Zr2Se3S (space group Pmn21, no. 31), temperature: 300 K by r²SCAN+rVV10 → lattice heat conductivity 6.4 W/(m·K), κ_lat without phonon-isotope scattering 6.5 W/(m·K), κ_lat (grain size 100 nm) 3.8 W/(m·K), phonon thermal diffusivity Dph 4.2 mm²/s, isochoric heat capacity per unit volume 1.54 MJ/(m³ K), mode-heat-capacity-weighted average anharmonic linewidth as a percentage of frequency 2.2